DFT results

crystal; symmetry; system; theory; result
KCoNpN3; P-1; -; r²SCAN; formation energy relative to the convex hull 81 meV atom⁻¹
FeSi-type OsSi; P213; 189Os Mössbauer spectrum; r²SCAN; "Os quadrupole coupling constant 17.51 mm/s; principal component of the electric field gradient at the osmium site 24.6 ×10²¹ V/m²; EFG asymmetry (Os) 0.00"